DFT results

We ran PET-OMat-S (machine-learned potential) on KTl2InBr4 (P2/m, monoclinic) (-2.4% biaxial strain parallel to (100)) and found that its strain energy is 2.435 meV per atom and its average in-plane stress (tensile positive) is -0.436 GPa. We ran MACE-MPA-0+D3(BJ) (machine-learned potential) on Mo2SSe2Te (R3m) (+2.4% biaxial strain in the (0001) plane, other dimensions held) and found that its strain energy is 14.23 meV per atom and its average in-plane stress (tensile positive) is 4.503 GPa. When K3Na6As2P (Immm, orthorhombic) (+3% biaxial strain parallel to (010)) is calculated with PET-OMat-S (machine-learned potential), the strain energy is 4.615 meV per atom and the average in-plane stress (tensile positive) is 0.947 GPa. We ran MACE-MPA-0 (machine-learned potential) on RbCu2VS4 (Ama2) (+2.25% shear strain between [100] and [010]) and found that its strain energy is 0.268 meV per atom and its τ_shear is 0.148 GPa. When hcp Al (P63/mmc, hexagonal) (shear strain of +1.2% between the [1-100] and [0001] directions) is calculated with PET-OMAD-S (machine-learned potential), the strain energy is 0.113 meV per atom and the τ_shear is 0.167 GPa. We ran PET-OMat-S (machine-learned potential) on rock-salt InP (ε_[111] = -1.5%, uniaxial) and found that its strain energy is 0.980 meV per atom and its uniaxial normal stress (compression negative) is -1.000 GPa. When BaMnWO6 (P312, trigonal) (ε_[11-20] = +1%, uniaxial) is calculated with CHGNet 0.3.0 (machine-learned potential), the strain energy is 0.381 meV per atom and the uniaxial normal stress (compression negative) is 0.845 GPa. We ran SG4 on ordered Hg0.4Zn0.6S0.4Te0.6 (R3m, rhombohedral) (+1% biaxial strain parallel to (10-10)) and found that its strain energy is 1.136 meV per atom and its average in-plane stress (tensile positive) is 0.769 GPa. When Li3N (Pm-3m) (-1% uniaxial strain along [001]) is calculated with r2SCAN, the strain energy is 0.848 meV per atom and the uniaxial normal stress (compression negative) is -1.483 GPa. When TaSnSe2 (P-6m2, hexagonal) (ε_[1-100] = -1.5%, uniaxial) is calculated with MACE-MPA-0 (machine-learned potential), the strain energy is 1.686 meV per atom and the uniaxial normal stress (compression negative) is -1.491 GPa. When gamma-Si3N4 (Fd-3m) (+0.8% uniaxial strain along [001]) is calculated with LAK, the strain energy is 0.743 meV per atom and the uniaxial normal stress (compression negative) is 3.659 GPa. When LiF (Fm-3m) (-1.6% biaxial strain in the (110) plane) is calculated with LDA, the strain energy is 2.938 meV per atom and the average in-plane stress (tensile positive) is -3.178 GPa. We ran r2SCAN+D3(BJ)-ATM on ordered Sn0.75Ge0.25O2 (P-4m2, tetragonal) (-1% biaxial strain parallel to (110)) and found that its strain energy is 1.692 meV per atom and its average in-plane stress (tensile positive) is -2.133 GPa. When BaZnO2 (P3121, trigonal) (ε_[1-100] = -3%, uniaxial) is calculated with PBEsol, the strain energy is 4.068 meV per atom and the uniaxial normal stress (compression negative) is -2.630 GPa. When Si7C (Pmm2) (-1.2% uniaxial strain along [010]) is calculated with GFN1-xTB (tight binding), the strain energy is 1.304 meV per atom and the uniaxial normal stress (compression negative) is -1.852 GPa. We ran r2SCAN on Ba2Ta2O7 (Imma, orthorhombic) (shear strain of +2.4% between the [001] and [010] directions) and found that its strain energy is 2.679 meV per atom and its τ_shear is 2.412 GPa. When Cs2K2ZnP2 (R-3m, rhombohedral) ((11-20) in-plane biaxial strain of +1.5%, no out-of-plane cell relaxation) is calculated with PET-MAD-S 1.6 (machine-learned potential), the strain energy is 2.040 meV per atom and the average in-plane stress (tensile positive) is 0.541 GPa. We ran PBEsol on RbTaSCl4 (C2) (-2% biaxial strain in the (010) plane) and found that its strain energy is 1.351 meV per atom and its average in-plane stress (tensile positive) is -0.416 GPa. When In2Al5P3As4 (R3m, rhombohedral) (-4.5% [0001] uniaxial strain, lateral dimensions fixed) is calculated with r2SCAN, the strain energy is 23.18 meV per atom and the uniaxial normal stress (compression negative) is -7.209 GPa. When GaAlB3N5 (R3m, rhombohedral) ((0001) in-plane biaxial strain of +1.5%, no out-of-plane cell relaxation) is calculated with MS0, the strain energy is 5.841 meV per atom and the average in-plane stress (tensile positive) is 9.091 GPa. When Au2Cu2SnSb (I4mm) (-1% biaxial strain in the (001) plane) is calculated with MACE-MPA-0 (machine-learned potential), the strain energy is 0.943 meV per atom and the average in-plane stress (tensile positive) is -0.814 GPa. When AgInTe2O8 (C2/m, monoclinic) (+3% biaxial strain parallel to (001)) is calculated with PBEsol (remark: doubtful: it relaxed to a cell whose proportions differ from the given one's by over 8%), the strain energy is 6.366 meV per atom and the average in-plane stress (tensile positive) is 2.160 GPa. When ordered In0.5Al0.5P (P-4m2, tetragonal) (+1.5% biaxial strain parallel to (110)) is calculated with SevenNet-l3i5 (machine-learned potential), the strain energy is 3.386 meV per atom and the average in-plane stress (tensile positive) is 1.532 GPa. When Ba2AlTaO6 (Fm-3m, cubic) (ε_[001] = +1%, uniaxial) is calculated with r2SCAN, the strain energy is 0.622 meV per atom and the uniaxial normal stress (compression negative) is 1.742 GPa. We ran N12 on fcc Au (-1.5% biaxial strain parallel to (111)) (remark: doubtful) and found that its strain energy is 3.252 meV per atom. When CdGaAsS (R3m, rhombohedral) (-2% biaxial strain parallel to (0001)) is calculated with r2SCAN, the strain energy is 8.616 meV per atom and the average in-plane stress (tensile positive) is -2.793 GPa. When scheelite-type ScVO4 (I41/a) (+0.75% biaxial strain in the (001) plane) is calculated with SG4, the strain energy is 1.039 meV per atom and the average in-plane stress (tensile positive) is 2.431 GPa. When RuN2 (Pnnm, orthorhombic) (ε_[001] = +3%, uniaxial) is calculated with r2SCAN, the strain energy is 9.053 meV per atom and the uniaxial normal stress (compression negative) is 10.55 GPa. When PtNi3 (R-3m, rhombohedral) (shear strain of +1.5% between the [1-100] and [0001] directions) is calculated with HSE06 (remark: doubtful), the strain energy is -13.79 meV per atom and the τ_shear is 0.754 GPa. We ran rev-vdW-DF2 on HfSeH2 (R-3m, rhombohedral) (-2% biaxial strain parallel to (0001)) and found that its strain energy is 8.495 meV per atom and its average in-plane stress (tensile positive) is -5.470 GPa. We ran PET-OMAD-S (machine-learned potential) on ordered Ba0.5Sr0.5Pb2Te3 (C2/m, monoclinic) (ε_[010] = -2.4%, uniaxial) and found that its strain energy is 2.178 meV per atom and its uniaxial normal stress (compression negative) is -0.777 GPa. We ran r2SCAN+D4 on Cs3TeO4F (P-43m, cubic) (+3% biaxial strain parallel to (111)) and found that its strain energy is 5.771 meV per atom and its average in-plane stress (tensile positive) is 1.118 GPa.